First-principles data

- bare Ir(111), ordered monolayer of the phosphonic acid C6H7O3P (R-PO(OH)2 → RPO3* + H2, R = phenyl), 3.93 molecules per nm², 2 per cell: rev-vdW-DF2 (remark: not checked against measurements) WF of the uncoated surface 5.80 eV
- clean Pt(111), ordered monolayer of the alkyne C8H6 (R-C≡CH → RCC* + ½ H2, R = phenyl), 5 molecules/nm², 2 per cell: BEEF-vdW on rev-vdW-DF2 geometries (remark: not checked against measurements) WF of the uncoated surface 5.91 eV
- Ta-terminated (0001) face of θ-TaN, ordered monolayer of the carboxylic acid C13H26O2 (R-COOH → RCOO* + ½ H2, R = dodecyl), 5.38 molecules/nm², 2 per cell: BEEF-vdW on rev-vdW-DF2 geometries (remark: not checked against measurements) WF of the uncoated surface 5.25 eV
- bare Al(111), ordered monolayer of the phosphonic acid C7H9O3P (R-PO(OH)2 → RPO3H* + ½ H2, R = benzyl), 4.15 molecules per nm², 2 per cell: BEEF-vdW on rev-vdW-DF2 geometries (remark: not checked against measurements) WF of the uncoated surface 4.27 eV